DFT results

Within LDA, perovskite CaTiO3 with 1 Mg substituting for Ti and 1 O vacancy per 8 formula units (lowest-energy config. found, stress = 0, SG P1, pseudocubic a ≤ b ≤ c) (remark: not checked against measurements; includes local shifts around the defects) is found to have a mean polar displacement Δ_Ti along a of 0.008 angstrom, a mean Ti polar displacement along the b axis of 0.000 angstrom and a polar displacement parallel to c averaged over titanium sites of 0.036 angstrom.
a (111) superlattice of perovskite SrTiO3 and BaTiO3 (3 and 1 cation planes in turn, stress-free, space group P1, pseudocubic axes a ≤ b ≤ c) was studied in LDA (remark: not checked against measurements; omits the quantum motion that keeps real SrTiO3 non-polar), where its mean polar displacement Δ_Ti along a equals 0.028 angstrom, its mean Ti polar displacement along the b axis equals 0.030 angstrom and its polar displacement parallel to c averaged over titanium sites equals 0.038 angstrom.
the perovskite phase of CaTiO3 ((001) film at +3% biaxial strain, space group Pmn21, pseudocubic axes a ≤ b) was studied in PBEsol (remark: not checked against measurements), where its mean polar displacement Δ_Ti along a equals 0.129 angstrom, its mean Ti polar displacement along the b axis equals 0.129 angstrom and its polar displacement parallel to c averaged over titanium sites equals 0.000 angstrom.
Ca-doped SrTiO3 perovskite (4 Ca replacing Sr per 8 f.u.) (one quasi-random cell, (001) film clamped to the lattice of SrMoO3, space group Pm, pseudocubic axes a ≤ b) was studied in r2SCAN+rVV10 (remark: not checked against measurements; the perovskite cell's tilts and polarity may come from its cation order; for one orientation of the dopants; omits the quantum motion that keeps real SrTiO3 non-polar; includes local shifts around the defects), where its mean polar displacement Δ_Ti along a equals 0.185 angstrom, its mean Ti polar displacement along the b axis equals 0.112 angstrom and its polar displacement parallel to c averaged over titanium sites equals 0.000 angstrom.